Computed values

compound; symmetry; system; theory; energy relative to the unstrained cell [meV/atom]; uniaxial stress, positive in tension [GPa]
K1 O3 Ta1; No. 221; uniaxially strained by -1.5% along [111]; PBE; 2.430; -3.820